## F2 on bare h-La2O3(0001), coverage 0.83 per nm², reacted: split into 2 × F (on La), 1 F-F bond opened
r2SCAN+rVV10 results
ΔEc,nl on adsorption (nonlocal dispersion term): -0.11 eV

## reaction Rh(CO)2* → Rh(CO)* + CO* on Al/Rh-terminated RhAl(110) precovered with 5.9 Al(CH3) per nm², 1.01 nm² surface supercell
optB88-vdW//rev-vdW-DF2 results
remark: the same calculation in rev-vdW-DF2 missed its lab check on clean surfaces' barriers; the layer rearranges into a higher form than its reference, and a lower one may exist; the saddle has no imaginary mode on a rigid slab
reverse activation energy relative to the separately adsorbed products: 1.19 eV

## monoclinic hafnium dioxide (space group P21/c), Ta(Hf)–N(O) pair, 3-fold Hf-coordinated O site, mean distance 2.08 Å, total magnetic moment 0 μB for q = +2 and 1 μB for q = +1
HISS results
remark: one charge is never the lowest (negative U); a lower electronic state was found; the host also self-traps holes; such values missed their lab check
vertical absorption energy for exciting a valence band electron to the defect at charge +2: 5.80 eV

## C-type scandium(III) oxide, V(O)–Mg(Sc) pair, charge +1, on the Sc site with 6 O at 2.08 to 2.16 Å, atom: O with 3 Sc at 2.06 to 2.14 Å and 1 Mg at 2.11 Å, 2.1 Å from the defect
HSE06 ΔSCF on r2SCAN geometries results
remark: such values missed their lab check
O 1s core-level shift relative to the perfect crystal: 0.18 eV

## Mg-doped, O-deficient tetragonal HfO2 (P42/nmc) with Mg on 6.25% of cation sites and compensating vacancies on 3.12% of O sites, -2% biaxial strain relative to the polar phase's (001) plane, lowest-energy orientation for this phase, one Hf30Mg2O62 SQS cell
DFT (PBEsol) results
remark: the same calculation in r2SCAN+rVV10 missed its lab check; the tetragonal cell is distorted, and is tetragonal only on average
relative energy with respect to the ferroelectric Pca2_1 film: 1.7 meV per formula unit

## Ge(111), with one H on each top Ge atom, etch step (*Ge)SiH2Cl + HCl(g) → *GeH + SiH2Cl2(g) (HCl breaking the last Si-Ge back bond), 1.25 nm² cell
transition-state theory on RPBE//r2SCAN+rVV10 results
remark: r2SCAN+rVV10 missed its lab check on barriers
log10 of the reaction rate per free site in s⁻¹ from the gas phase at 1 Torr and 25 °C: -24.8
log10 of the reaction rate per free site in s⁻¹ from the gas phase at 1 Torr and 250 °C: -13.1
log10 of the reaction rate per free site in s⁻¹ from the gas phase at 1 Torr and 600 °C: -6.7

## Co(PF3)4* → Co(PF3)3* + PF3* on Co/Si-terminated CoSi2(110)
r2SCAN+rVV10//rev-vdW-DF2 results
remark: the same calculation in rev-vdW-DF2 missed its lab check
barrier height from the adsorbed reactant to the transition state: 0.17 eV

## 16-formula-unit rock-salt MgO supercell with 2 Zr_Mg and 4 Li_Mg, most favorable arrangement found, cell and ions relaxed, space group C2/m, referred to pseudo-cubic axes a ≤ b ≤ c
PBEsol on r2SCAN+rVV10 geometries results
remark: this method missed its lab check
optical dielectric constant along the a axis: 3.54
optical dielectric constant along the b axis: 3.51
ε^∞_cc: 3.51

## a-In-Ga-O (cation ratio In:Ga = 1:5), O atom (bonded to 3 Ga; 2.39 Å from the defect) at an O vacancy holding one H (charge +1; as H on metal; the missing O was bonded to 4 Ga; nearest metals Ga at 1.9 Å, Ga at 2.1 Å, Ga at 2.5 Å, Ga at 2.7 Å and Ga at 3.0 Å)
r2SCAN meta-GGA results
remark: not checked against measurements; a learned potential made the glass; the structure isn't a minimum in HSE06; includes a lasting rearrangement of the glass; without the cell's charged background, about 0.2 eV higher per unit of positive charge; with the core hole its sign may differ
O 1s binding energy shift in the initial-state approximation, relative to the O mean in the pristine film: 0.29 eV
O 1s binding energy shift in the initial-state approximation, relative to the same atom without the defect: 0.16 eV

## o-Hf0.5Zr0.5O2 (Pca2₁, polar), (011) film, -2% biaxial strain, Hf16Zr16O64 SQS cell, homogeneous polarization switching via the tetragonal phase
r2SCAN+rVV10 results
remark: not checked against measurements
polarization switching barrier: 57.5 meV per formula unit
switched charge density along c divided by two (Ps): 57.9 μC cm⁻²
Ps (⊥ film plane): 41.7 μC cm⁻²

## dissociation of adsorbed Ni(CH2CHCH2)2 into adsorbed Ni(CH2CHCH2)(CH2CHCH) and H on the Ni-covered, Si-terminated NiSi2(111) surface (15.6 Ni nm⁻²), 1.15 nm² surface supercell
rev-vdW-DF2 results
remark: this method missed its lab check on clean surfaces' barriers; an adsorbed state may be short-lived; the barrier may be too low, as DFT didn't follow the whole path
barrier height from the adsorbed reactant to the transition state: 0.49 eV

## Si2N2O (space group Cmc21), Ni on Si's site, charge +1, spin 5/2, about C1 symmetry, nucleus: Si with 1 O at 1.61 Å and 3 N at 1.70 to 1.75 Å, 3.06 Å from the atom with the most spin
PBEsol on HSE06 geometries results
remark: the isotropic part lacks core polarization
isotropic hyperfine constant a(²⁹Si): 1.98 MHz
anisotropic ²⁹Si hyperfine constant b (A∥ = a + 2b): -0.41 MHz

## (10-10)-oriented β-Si3N4 with 4.5 NH2 and 4.5 NH surface species per nm², band of the scissor of NH2 bonded to Si (mixed with the scissor of NH2 bonded to Hf and Si; the higher in wavenumber of 2 such; one mode per cell) at the reacting site after the step N-H* + Hf(NMe2)4 → N-Hf(NMe2)3* + HNMe2, 1.3 nm² supercell
DFT (PBEsol) results
remark: not checked against measurements; the product may have lower forms; rough, from few k-points
infrared intensity per cell, sum of the two in-plane polarizations: 14 km/mol

## In2O3(111) (bixbyite, hydroxylated, bridging OH: 3.4 nm⁻²), surface O atom (bonded to 3 In, and to Mg of the adsorbate; 0.4 Å below the adsorbate-free surface's top heavy atom) beside the adsorbed product of the step O-H* + MgCp2 → O-Mg(C5H5)* + CpH, at a coverage of 0.56/nm²
r2SCAN on r2SCAN+rVV10 geometries results
remark: the product may have lower forms
initial-state Bader charge of O (no core hole): -1.37 e
final-state Bader charge of O, including the core-hole charge: -0.85 e

## pristine GaAs (110) facet, Ga atom (bonded to 3 C, and to As of the surface) of intact adsorbed GaEt3, at a coverage of 0.74/nm²
r2SCAN ΔSCF on r2SCAN+rVV10 geometries results
remark: its lab check passed, but had no case like this; at best metastable, as a reacted form is lower
Ga 2p3/2 CLS relative to the substrate component: -0.97 eV
Ga 2p3/2 core-level shift excluding final-state screening, relative to the same line of the substrate: -1.60 eV
final-state term of ΔEB(Ga 2p3/2) relative to the substrate peak: 0.63 eV

## Ni(EtCp)2 adsorbed on Ni/Si-terminated NiSi(111) precovered with 3.9 CH3 per nm², 1.54 nm² surface supercell
optB88-vdW//rev-vdW-DF2 results
remark: the same calculation in rev-vdW-DF2 missed its lab check on clean surfaces
E_ads (negative if bound): -1.71 eV
adsorption energy penalty vs. the clean surface (positive = weaker binding): 0.50 eV

## rutile germanium oxide (space group P42/mnm), Se(O)
r2SCAN meta-GGA results
remark: this charge state isn't settled
d_min(Se–O), q = +4: 1.77 angstrom
magnitude of the Se displacement from its lattice site for defect charge +4: 1.23 angstrom
d_min(Se–Ge), q = +1: 2.19 angstrom
magnitude of the Se displacement from its lattice site for defect charge +1: 0.33 angstrom
d_min(Se–Ge), q = 0: 2.16 angstrom
magnitude of the Se displacement from its lattice site for defect charge 0: 0.48 angstrom

## pre-reaction complex of the gas-phase protolysis In(CH3)2(OH) + H2O → In(CH3)(OH)2 + CH4, S = 0
r2SCAN-D4//ωB97X-D3(BJ) results
remark: not checked against measurements
enthalpy at 298 K with respect to the infinitely separated reactants: -63.4 kJ mol⁻¹

## silicon (Si) (space group Fd-3m), brittle cleavage along a (111) sheet of P solutes occupying Si lattice sites, P areal density 3.9 nm⁻², i.e. 1 per 2 in-plane primitive cells, uncharged cell, interlayer spacing 2.36 Å at the cut
r2SCAN meta-GGA results
remark: not checked against measurements; may depend on the slab's thickness; less certain, as the guest may lift the face's reconstruction
change in relaxed work of separation per P atom (bulk-to-surface segregation energy, negative if embrittling): -1.53 eV
relative change in relaxed cleavage energy compared with the pristine crystal: -31.6 %
ideal work of separation to form two relaxed surfaces: 2.07 J/m^2

## α-cristobalite SiO2(101) with 4.9 single silanols per nm², As atom (in a molecule with no bond to the surface; bonded to 3 C) of intact adsorbed AsEt3, coverage 0.61 per nm²
r2SCAN ΔSCF on r2SCAN+rVV10 geometries results
remark: its lab check passed, but had no case like this; its calibration, in a metal, may not carry over
BE(As 3d5/2) relative to E_vac of the surface prior to adsorption (single-line experimental calibration): 47.27 eV

## amorphous In-Ga-Zn oxide (In:Ga:Zn = 3:2:1), O atom (bonded to 2 Ga and 1 Zn; 3.57 Å from the defect) at an O vacancy (charge 0; the missing O was bonded to 1 In, 2 Ga and 1 Zn; nearest metals Ga at 1.8 Å, In at 1.8 Å, Zn at 2.5 Å, Ga at 2.5 Å and Ga at 3.5 Å)
HSE06 on r2SCAN geometries results
remark: such values missed their lab check; a learned potential made the glass
oxygen-17 quadrupolar coupling C_Q: 3.92 MHz

## InP (F-43m) with Al on 1.56% of the In sites (3.1×10²⁰ cm⁻³), periodic array of neutral dopants, at the undoped r2SCAN+rVV10 lattice, no spin-orbit coupling
LAK on r2SCAN geometries results
remark: not checked against measurements
conduction-band velocity normalised to the undoped value, after correction for supercell folding, at the energy to which one electron per dopant would fill the band: 0.99
unfolded conduction-band spectral weight at the Fermi level expected for one electron per dopant: 99 %
site-projected CB weight on Al (at the filling level for 1 electron/dopant): 0.6 %
projected weight of the undoped conduction band on the atom to be replaced, at the level one electron per dopant would reach: 0.9 %

## wurtzite-phase Al0.67Sc0.33N (0001) layer between two grounded Ti-terminated TiN (111) contacts, 8 cation layers, zigzag-chain ordered alloy, rock-salt TiN lattice-matched to the film, abrupt monodomain, interfacial electrode metal plane at the top interface substituted by Ru, polarization directed toward the top interface
r2SCAN+rVV10 results
remark: not checked against measurements
bulk-averaged out-of-plane polar cation–anion offset Δz_bulk: 0.50 angstrom

## amorphous Al2O3 on amorphous InGaZn4O7, O atom (bonded to 3 Al at 1.92 to 2.09 Å and 1 In at 2.04 Å; bonded to the added In; 1.9 Å into the amorphous Al2O3 from the interface) at In on Al's site (charge 0; 2.1 Å into the amorphous Al2O3 from the interface) in a stack
r2SCAN ΔSCF on HSE06 geometries results
remark: atoms' shifts narrowly missed their lab check; one small model of the interface
ΔEB(O 1s) referenced to the average line position inside the a-Al2O3 layer without the defect: -0.57 eV